Computed values

At the LAK level, PtNiSi4 (space group R-3m) (at 2.5 GPa) shows a D(E) averaged from about 0.2 eV below to about 0.2 eV above EF of 0.296 states/eV per atom.
At the LDA level, Ge2LaNi2 (space group I4/mmm) (+0.5% uniaxial strain along [001]) shows a D(E) averaged from about 0.2 eV below to about 0.2 eV above EF of 0.780 states/eV per atom.